Crystal  System  Functional  Remark  Stacking energy relative to AbA Bc [meV per unit cell]  Distance from the top atomic plane of the lower layer to the bottom atomic plane of the upper layer [Å]  Electrostatic potential jump from the vacuum below to the vacuum above [mV]  Layer-breathing phonon frequency with the layers treated as rigid [cm-1]
boron phosphide stacked AbA Ca on WSSe whose Se, W and S planes run from the bottom up  stacking listed bottom to top, anions in uppercase, layers strained to a common in-plane lattice constant  LDA  not checked against measurements  44.00  3.509  -520.3  45.7